formula & case & method & remark & result \\
\hline
reaction Ta(CH3OH)N* → TaN* + CH3OH* on N-terminated ε-TaN(10-11) & - & harmonic transition-state theory on RPBE//rev-vdW-DF2 & - & log10(kf/s⁻¹) at 200 °C 3.7; log10(kf/s⁻¹) at 300 °C 5.2; log10(kf/s⁻¹) at 400 °C 6.4; log10 of the reverse rate coefficient in s⁻¹ per surface site at 300 °C, for unit coverages of the reacting species 5.0 \\
SiH2I2* dissociation to SiHI2* + H* on the (110) face of Si-terminated Mo3Si carrying 3.7 PF3 per nm² & 1.35 nm² cell & harmonic transition-state theory on r2SCAN+rVV10//rev-vdW-DF2 & the same calculation in rev-vdW-DF2 missed its lab check on clean surfaces' barriers; the layer rearranges into a higher form than its reference, and a lower one may exist; the saddle is mainly another motion than the bond's breaking & log10(kf/s⁻¹) at 200 °C 12.3; log10(kf/s⁻¹) at 300 °C 12.3; log10(kf/s⁻¹) at 400 °C 12.3; log10 of the unblocked reaction probability per gas-surface encounter at 300 °C (no blocking by the layer) 0.0 \\
dissociation of adsorbed SiH3N(CH3)2 into adsorbed SiH2N(CH3)2 and H on the Si-terminated C54-TiSi2(111) surface precovered with 4.4 CH3CH(CH3)O/nm² & 1.36 nm² cell & harmonic transition-state theory on RPBE//rev-vdW-DF2 & the surface itself rearranges; the layer rearranges into a lower form than its reference; an adsorbed state may be short-lived; it may split as it lands; the layer has a lower arrangement that the search missed; counts from the reactant's rearranged layer; the top may be too high, as its layer is in a higher form than the reactant's; the search may have missed a lower arrangement of the layer; may be too fast, as any rise to the separated fragments isn't counted; the reactant is unbound in this method, so this means little & log10(kf/s⁻¹) at 200 °C -20.5; log10(kf/s⁻¹) at 300 °C -15.0; log10(kf/s⁻¹) at 400 °C -11.2 \\
surface step CH2NH* → CH2* + NH* on aluminum/copper-terminated θ-CuAl2(101) & - & harmonic transition-state theory on r2SCAN+rVV10//rev-vdW-DF2 & the same calculation in rev-vdW-DF2 missed its lab check on barriers & log10(kf/s⁻¹) at 200 °C 0.6; log10(kf/s⁻¹) at 300 °C 2.9; log10(kf/s⁻¹) at 400 °C 4.5; log10 of the reverse rate coefficient in s⁻¹ per surface site at 300 °C, for unit coverages of the reacting species -1.8; log10 γ at 300 °C, γ = reaction probability per gas-surface collision 0.0 \\
reaction Hf(NH3)Cp2Cl* → Hf(NH3)Cp2* + Cl* on Hf/N-terminated HfN(100) & - & harmonic transition-state theory on RPBE//rev-vdW-DF2 & - & log10(kf/s⁻¹) at 200 °C 5.5; log10(kf/s⁻¹) at 300 °C 6.8; log10(kf/s⁻¹) at 400 °C 7.7; log10 of the reverse rate coefficient in s⁻¹ per surface site at 300 °C, for unit coverages of the reacting species 6.8 \\
the reaction MoCp2Cl2* → Mo(cyclo[CCHCHCHCH])CpCl2* + H* on Mo(110) precovered with 14.3 Zn per nm² & 1.75 nm² cell & harmonic transition-state theory on rev-vdW-DF2 & this method missed its lab check on clean surfaces' barriers; the barrier may be too high, as the path starts above the reactants' lowest state; may be too fast, as any rise to the separated fragments isn't counted & log10(kf/s⁻¹) at 200 °C 1.7; log10(kf/s⁻¹) at 300 °C 3.5; log10(kf/s⁻¹) at 400 °C 4.9; log10 γ at 300 °C, γ = reaction probability per gas-surface collision -3.2 \\
elementary step OCFO* + * → CFO* + O* on Cu(111) & - & harmonic transition-state theory on RPBE//rev-vdW-DF2 & - & log10(kf/s⁻¹) at 200 °C -10.5; log10(kf/s⁻¹) at 300 °C -6.5; log10(kf/s⁻¹) at 400 °C -3.7; log10 of the reverse rate coefficient in s⁻¹ per surface site at 300 °C, for unit coverages of the reacting species 6.1 \\
reaction ScCp2Cl* → ScCp2* + Cl* on Al/Sc-terminated Al3Sc(111) precovered with 10.3 H per nm² & 2.03 nm² cell & harmonic transition-state theory on r2SCAN+rVV10//rev-vdW-DF2 & the same calculation in rev-vdW-DF2 missed its lab check on clean surfaces' barriers; may be too fast, as any rise to the separated fragments isn't counted & log10(kf/s⁻¹) at 200 °C 5.1; log10(kf/s⁻¹) at 300 °C 6.4; log10(kf/s⁻¹) at 400 °C 7.3 \\
elementary step RuCl4* + AlH3* → AlH3Cl* + RuCl3* on Al/Ru-terminated RuAl(110) & - & harmonic transition-state theory on RPBE//rev-vdW-DF2 & only an estimate, as no saddle converged; further bonds break past the saddle & log10 of the forward rate constant in s⁻¹ at 200 °C, per site at unit coverages -0.2; log10 of the forward rate constant in s⁻¹ at 300 °C, per site at unit coverages 2.1; log10 of the forward rate constant in s⁻¹ at 400 °C, per site at unit coverages 3.7; log10 of the reverse rate coefficient in s⁻¹ per surface site at 300 °C, for unit coverages of the reacting species 6.1 \\
CHCCCHCHO* + O* → CHCCCHCO* + OH* step on the (100) surface of Ir & - & harmonic transition-state theory on RPBE//rev-vdW-DF2 & - & log10 of the forward rate constant in s⁻¹ at 200 °C, per site at unit coverages 1.4; log10 of the forward rate constant in s⁻¹ at 300 °C, per site at unit coverages 3.5; log10 of the forward rate constant in s⁻¹ at 400 °C, per site at unit coverages 4.9 \\
reaction Al(N(CH3)2)(iPr-amd)* → Al(N(CH3)2)* + iPr-amd* on Al-terminated Ni2Al3(10-11) & iPr-amd: N,N'-diisopropylacetamidinate & harmonic transition-state theory on optB88-vdW//rev-vdW-DF2 & the same calculation in rev-vdW-DF2 missed its lab check on barriers; a much lower path may exist; DFT didn't follow the whole path & log10(kf/s⁻¹) at 200 °C -3.7; log10(kf/s⁻¹) at 300 °C -0.8; log10(kf/s⁻¹) at 400 °C 1.2; log10 of the reverse rate coefficient in s⁻¹ per surface site at 300 °C, for unit coverages of the reacting species -2.1 \\
elementary step CCHCHC(O)CCHCHC* + * → CCHCHCCCHCHC* + O* on Pt(111) & - & harmonic transition-state theory on rev-vdW-DF2 & this method missed its lab check on barriers & log10(kf/s⁻¹) at 200 °C -1.5; log10(kf/s⁻¹) at 300 °C 1.1; log10(kf/s⁻¹) at 400 °C 2.9; log10 of the reverse rate coefficient in s⁻¹ per surface site at 300 °C, for unit coverages of the reacting species 4.1 \\
Al(CH3)2ClF* splitting into Al(CH3)ClF* and CH3* on the (110) facet of D0₂₃-ZrAl3, Al-terminated & - & harmonic transition-state theory on RPBE//rev-vdW-DF2 & - & log10(kf/s⁻¹) at 200 °C 0.1; log10(kf/s⁻¹) at 300 °C 2.1; log10(kf/s⁻¹) at 400 °C 3.5; log10 of the reverse rate coefficient in s⁻¹ per surface site at 300 °C, for unit coverages of the reacting species 1.1 \\
TiI4* dissociation to TiI3* + I* on the Ti5Si3(0001) surface exposing both Si and Ti & - & harmonic transition-state theory on rev-vdW-DF2 & this method missed its lab check on barriers; the program warned about an electronic state; it probably has a faster way to split; no saddle, as the path falls straight to the products; further bonds break past the saddle & log10(kf/s⁻¹) at 200 °C 13.0; log10(kf/s⁻¹) at 300 °C 12.9; log10(kf/s⁻¹) at 400 °C 12.8; log10 of the reverse rate coefficient in s⁻¹ per surface site at 300 °C, for unit coverages of the reacting species -6.4 \\
the reaction CCHCHCHC* → CCHCHCC* + H* on Al/Co-terminated CoAl(110) precovered with 13.2 Al per nm² & 0.91 nm² cell & harmonic transition-state theory on rev-vdW-DF2 & this method missed its lab check on clean surfaces' barriers; the surface itself rearranges & log10(kf/s⁻¹) at 200 °C 0.3; log10(kf/s⁻¹) at 300 °C 2.5; log10(kf/s⁻¹) at 400 °C 4.2; log10 of the reverse rate coefficient in s⁻¹ per surface site at 300 °C, for unit coverages of the reacting species 3.9 \\
reaction ScCp2Cl* → ScCp2* + Cl* on Sc/Si-terminated ScSi(010) (axes c < a < b) & - & harmonic transition-state theory on RPBE//rev-vdW-DF2 & - & log10(kf/s⁻¹) at 200 °C 10.6; log10(kf/s⁻¹) at 300 °C 11.0; log10(kf/s⁻¹) at 400 °C 11.2; log10 of the reverse rate coefficient in s⁻¹ per surface site at 300 °C, for unit coverages of the reacting species 9.0; log10 γ at 300 °C, γ = reaction probability per gas-surface collision -1.9 \\
CHCC* → CCC* + H* step on a η2-CuAl(001) slab with Al/Cu termination, Miller indices referred to axes b < c < a & - & harmonic transition-state theory on rev-vdW-DF2 & this method missed its lab check on barriers & log10(kf/s⁻¹) at 200 °C -8.5; log10(kf/s⁻¹) at 300 °C -4.7; log10(kf/s⁻¹) at 400 °C -2.0; log10 of the reverse rate coefficient in s⁻¹ per surface site at 300 °C, for unit coverages of the reacting species 6.3 \\
dissociation of adsorbed SiHCl3 into SiHCl2* and Cl* on Si-terminated WSi2(112) (tetragonal phase) bearing 4.8 CH3 per nm² & 1.24 nm² cell & harmonic transition-state theory on r2SCAN+rVV10//rev-vdW-DF2 & the same calculation in rev-vdW-DF2 missed its lab check on clean surfaces' barriers; the barrier may be too high, as the path starts above the reactants' lowest state; the layer rearranges into a higher form than its reference, and a lower one may exist & log10(kf/s⁻¹) at 200 °C -8.8; log10(kf/s⁻¹) at 300 °C -5.2; log10(kf/s⁻¹) at 400 °C -2.7; log10 of the unblocked reaction probability per gas-surface encounter at 300 °C (no blocking by the layer) -18.9 \\
reaction PtCl2(CO)2* → PtCl2(CO)* + CO* on Si-terminated PtSi(011) (axes b < a < c) precovered with 17.7 Pt per nm² & 1.58 nm² cell & harmonic transition-state theory on rev-vdW-DF2 & this method missed its lab check on clean surfaces' barriers; the surface itself rearranges; an adsorbed state may be short-lived; may be too fast, as any rise to the separated fragments isn't counted & log10(kf/s⁻¹) at 200 °C 12.6; log10(kf/s⁻¹) at 300 °C 12.6; log10(kf/s⁻¹) at 400 °C 12.7 \\
reaction Al(iPr-amd)I* → Al(iPr-amd)* + I* on Al-terminated NiAl(100) & iPr-amd: N,N'-diisopropylacetamidinate & harmonic transition-state theory on RPBE//rev-vdW-DF2 & the barrier may be far too high, as the top wasn't joined to the reactant; no saddle, as the path falls straight to the products & log10(kf/s⁻¹) at 200 °C 8.6; log10(kf/s⁻¹) at 300 °C 9.3; log10(kf/s⁻¹) at 400 °C 9.8; log10 of the reverse rate coefficient in s⁻¹ per surface site at 300 °C, for unit coverages of the reacting species 7.6 \\
surface step SiH3N(CH3)2* → SiH2N(CH3)2* + H* on the Ni termination of δ-Ni2Si(100) (cell axes b < a < c) covered beforehand with 2.9 PF3 per nm² & 1.05 nm² cell & harmonic transition-state theory on r2SCAN+rVV10//rev-vdW-DF2 & the same calculation in rev-vdW-DF2 missed its lab check on clean surfaces' barriers; the layer rearranges into a higher form than its reference, and a lower one may exist; an adsorbed state may be short-lived; it may split as it lands; may be too fast, as any rise to the separated fragments isn't counted & log10(kf/s⁻¹) at 200 °C 13.0; log10(kf/s⁻¹) at 300 °C 13.1; log10(kf/s⁻¹) at 400 °C 13.1 \\
reaction Rh(CH2CHCHCH2)(Cp)* → Rh(CH2CHCHCH2)* + (Cp)* on Rh(211) precovered with 11.2 H per nm² & 1.78 nm² cell & harmonic transition-state theory on r2SCAN+rVV10//rev-vdW-DF2 & the same calculation in rev-vdW-DF2 missed its lab check on clean surfaces' barriers; the slab's lower magnetic state isn't used; may be too fast, as any rise to the separated fragments isn't counted & log10(kf/s⁻¹) at 200 °C 10.6; log10(kf/s⁻¹) at 300 °C 11.1; log10(kf/s⁻¹) at 400 °C 11.5; log10 of the unblocked reaction probability per gas-surface encounter at 300 °C (no blocking by the layer) 0.0 \\
SiH2I2* dissociation into SiH2I* and I* on Si-terminated CoSi2(111) with 9.0 preadsorbed Cl atoms per nm² & 1.12 nm² cell & harmonic transition-state theory on r2SCAN+rVV10//rev-vdW-DF2 & the same calculation in rev-vdW-DF2 missed its lab check on clean surfaces' barriers; the surface itself rearranges; may include a further rebuilding of the surface; only an estimate, as no saddle converged & log10(kf/s⁻¹) at 200 °C -17.5; log10(kf/s⁻¹) at 300 °C -12.1; log10(kf/s⁻¹) at 400 °C -8.2; log10 of the unblocked reaction probability per gas-surface encounter at 300 °C (no blocking by the layer) -25.8 \\
MoF2* → MoF* + F* on the Si-terminated Mo5Si3(110) surface & - & harmonic transition-state theory on rev-vdW-DF2 & this method missed its lab check on barriers; no saddle, as the path falls straight to the products & log10(kf/s⁻¹) at 200 °C 12.3; log10(kf/s⁻¹) at 300 °C 12.4; log10(kf/s⁻¹) at 400 °C 12.4; log10 of the reverse rate coefficient in s⁻¹ per surface site at 300 °C, for unit coverages of the reacting species 8.2 \\